compound	space group	case	theory	calculated max. energy gap near E_F [eV]	calculated E_LUMO − E_HOMO [eV]	net magnetic moment of the simulation cell (spin only) [μB]	maximum spin magnetic moment on a single atom [μB]
CdCaI4	C2/m	selenium substitutional on iodine (Se_I) (next to 1 Ca and 2 Cd), 1 in 24	HSE06+D3(BJ)	1.836	1.368	1	0.478